Na2SrIn2O5 (Cm) by HSE06 hybrid DFT → formation energy per atom -1.8 eV atom⁻¹
CaZr₂S₄ (No. 12) by r2SCAN meta-GGA → magnetization M 0.0 Bohr magnetons per atom
ZrTi₂S₆ (No. 11) by r²SCAN+rVV10 → density ρ 3.42 g/cm³, energy relative to competing phases 15 meV/atom, atomization energy per atom 5.40 eV atom⁻¹
MgCo4Ge6 (I-42m) by r2SCAN meta-GGA → volume 15 A^3/atom